Computed values

Task: estimate the r2SCAN on r2SCAN+rVV10 geometries result for a free-standing (100) film of 6 cation layers cut from polar orthorhombic (Pca21) ZrO2 (polar axis c, 1×2 cell, bare, doped with 1 Y for Zr and 1 interstitial H per 51 Å² cell, dopants in the second cation layer) (remark: the same calculation in r2SCAN+rVV10 missed its lab check; the doped film is only metastable; includes a move of the H to the surface; the doped film is only metastable with the dopants in the middle).
Answer: energy change on moving Y from the middle of the film to this layer (negative if favorable) -1.048 eV per Y

Task: estimate the LDA on r2SCAN+rVV10 geometries result for a free-standing (010) film of 6 cation layers cut from polar orthorhombic (Pca21) Hf0.5Zr0.5O2 (polar axis c, Hf and Zr in alternate planes, 2×1 cell, bare, doped with 2 Y for Hf and 1 O vacancy per 53 Å² cell, dopants in the second cation layer) (remark: the same calculation in r2SCAN+rVV10 missed its lab check; includes a move of the O vacancy to the surface; includes a rearrangement of a face with the dopants in the middle).
Answer: energy change on moving Y from the middle of the film to this layer (negative if favorable) 0.077 eV per Y